Computed values

Within r²SCAN+rVV10, the (13-1) surface of Ag2I3Br in P-1 is found to have a surface energy of 0.26 J/m².